SrLaRu₂Ge₂ in P4mm / OFR2 / theoretical bandgap energy: 0.00 eV
C₁₀H₅ClF₂N₂OS in P-1 / HSE06+D3(BJ) / theoretical bandgap energy: 3.66 eV
Zr₂TiPd₂Si₃ in Cmc2₁ / HSE06 / theoretical bandgap energy: 0.00 eV
UB12 in Fm-3m / HSE06 / theoretical bandgap energy: 0.00 eV; vs experimental value: band gap = 0 eV (cubic UB12 type, a metal, no gap)
L12 Fe₃Ge, uniaxial [001] strain of -1% / r2SCAN / theoretical bandgap energy: 0.00 eV
Pt₇Cu in Fm-3m, P = 5 GPa / PBEsol / theoretical bandgap energy: 0.00 eV
Ti2CrPt9 in P4/mmm, -3% biaxial strain in the (110) plane, other dimensions held / PBEsol / theoretical bandgap energy: 0.00 eV
PdNi6Cu2In3 in P3m1 / r2SCAN / theoretical bandgap energy: 0.00 eV
RuCu₂Al₃ in P-3m1 / HSE06 / theoretical bandgap energy: 0.00 eV
Lu₆P₂SbAs₃ in Cm / PBEsol+SOC / theoretical bandgap energy: 0.00 eV
Hg₂Mn₃Se₄Te in Imm2 / HSE06 / theoretical bandgap energy: 0.69 eV
wolfram in Fd-3m / MN12-SX / theoretical bandgap energy: 0.00 eV; vs experimental value: W (Im-3m): band gap = 0 eV (a metal, no gap)